Q: What does r2SCAN + SOC give for HgAsP (P3m1)?
A: The magnitude of the valence-band spin splitting is 0.00 meV and the SOC-induced conduction-band spin splitting is 0.00 meV.